Calculated properties

When Ga substituting for Si (site 1 of 2) in TiMo2Si2C5 (P3m1) (1 in 8) is calculated with r²SCAN, the energy of substitution is 1.2 eV. When Cd_Zn in orthorhombic Au1 Pd8 Zn2 (Immm) (1 out of 6) is calculated with GGA-PBEsol, the energy of substitution is 0.7 eV. When In_Ga in tetragonal Al1 Ba1 Ga1 (P4/nmm) (1 out of 8) is calculated with SG4, the energy of substitution is 0.3 eV. When Ti substituting for V in VIr3 (Pm-3m) (1 in 8) is calculated with r²SCAN+SOC, the energy of substitution is -1.2 eV. When Y_Ba in tetragonal BaZrO3 (BZO) (I4/mcm) (1 out of 8) is calculated with LDA (remark: doubtful: it includes the strain energy of another functional's geometry), the energy of substitution is 1.2 eV. When Ga_Pd in MoSi2-type Ti2Pd (I4/mmm) (1 out of 9) is calculated with GGA-PBEsol, the energy of substitution is 0.5 eV. When Hg_Al in L21 TiCu2Al (1 out of 8) is calculated with r²SCAN+rVV10 (remark: doubtful: it includes the strain energy of another functional's geometry), the energy of substitution is 1.0 eV. When Ru_Co (next to 8 Co and 4 Fe) in tetragonal Co2 Fe1 Ni2 (I4mm) (1 out of 18) is calculated with GGA-PBEsol, the energy of substitution is 0.7 eV. We ran PET-OMat-S (machine-learned potential) on Ta_Y in hexagonal Mg7 Ru1 Y3 (P63/mmc) (1 out of 12) and found that its energy of substitution is 1.7 eV. We ran r²SCAN on Hf_Sc in tetragonal Cu6 Sc1 Si2 (P4/mmm) (1 out of 4) and found that its energy of substitution is 0.4 eV. We ran r²SCAN on Ca_Zr in WC-type zirconium monotelluride (1 out of 18) and found that its energy of substitution is -0.1 eV. When Ni substituting for Cu in SrAuCuSi2 (I-4m2) (1 in 5) is calculated with PET-OMat-S (machine-learned potential), the energy of substitution is -0.3 eV. We ran GGA-PBEsol on Ag_Cu (next to 8 Al, 1 Cu and 5 Ir) in tetragonal Al8 Cu3 Ir2 Ni3 (P4mm) (1 out of 6) and found that its energy of substitution is 0.6 eV. When Br_Se (site 3 of 3) in rhombohedral ordered CdSe0.75Te0.25 (R3m) (1 out of 12) is calculated with HSE (remark: doubtful: it includes the strain energy of another functional's geometry), the energy of substitution is 0.8 eV. We ran SevenNet-0+D3(BJ) (machine-learned potential) on Hg_Ag in orthorhombic AgC4N3 (silver tricyanomethanide) (Ima2) (1 out of 4) and found that its energy of substitution is 0.1 eV. We ran HSE on Ta_Hf in cubic ordered Hf0.5Zr0.5V2 (F-43m) (1 out of 4) (remark: doubtful: the cells may differ in a second way, such as a distortion that only some of them made, so their differences needn't come from the stated change) and found that its energy of substitution is -0.7 eV.